Computed values

When Co3Pt (I4/mmm) is calculated with r²SCAN, the mass density is 12.71 g/cc, the energy relative to the most stable decomposition products is 45 meV/atom, the crystal binding energy relative to isolated atoms is 5.04 eV per atom and the electronic density of states at the Fermi level N(E_F) is 0.86 per eV per atom.
We ran r2SCAN+rVV10 on Ca2ThBr6 (P3m1) and found that its atomic volume is 31 Å³ per atom.
When LiLa2AuO6 (R-3) is calculated with r²SCAN, the heat of formation is -2.3 eV per atom.
We ran r2SCAN+rVV10 on AcPoCl (Pnma) and found that its compression modulus is 53 GPa.
When ordered Cs1.5Na1.5Sb (P-4m2) is calculated with HSE06, the calculated minimum direct band gap is 0.93 eV.
When KCrCl3 (C2/c) is calculated with r2SCAN+U, the mass density is 2.66 g/cc and the energy relative to the most stable decomposition products is -2 meV/atom.
We ran r²SCAN on VGa (I41/amd) and found that its compression modulus is 161 GPa.
When cubic perovskite RbTaO3 is calculated with r2SCANh, the heat of formation is -2.8 eV per atom.